Simulation summary

BaOCl (C2/m, no. 12)
functional: PBEsol+D3
lowest optical-branch frequency at the BZ center (negative for an imaginary mode): 73.15 cm⁻¹

Sb2Te2SeS (P-1, no. 2)
functional: PBEsol
ρ: 5.894 g/cc
⟨dNN⟩: 2.615 Å
lattice parameter along the a axis: 7.315 Å
b-axis lattice constant: 7.549 Å
length of lattice vector c: 7.769 Å
average distance between Se and its 3 nearest neighbours: 2.793 Å

Sc2NO (C2/m, no. 12)
functional: GAM
volume: 11.6 Å3/atom

Cu2HfSe3 (C2/m, no. 12)
functional: PET-OMat-S (machine-learned potential)
lowest optical-branch frequency at the BZ center (negative for an imaginary mode): 29.92 cm⁻¹
orientation-averaged phonon thermal conductivity at 300 K: 0.904 W/mK
average κL at 300 K (isotopically pure): 0.907 W/mK

RbAg2H2F (I4/mmm, no. 139)
functional: r2SCAN
theoretical band-gap energy: 1.48 eV

27R-SiC (R3m, no. 160), -1% uniaxial strain along [0001]
functional: GFN1-xTB (tight binding)
strain energy: 1.527 meV atom⁻¹
stress along the uniaxial loading direction (positive for tension): -4.342 GPa

Mg3Cu2In (P4/mmm, no. 123)
functional: r2SCAN+SOC
ΔHf: -0.08 eV/atom

ScMoV4 (F-43m, no. 216)
functional: HISS
DOS within ~0.2 eV of EF: 1.498 states/eV per atom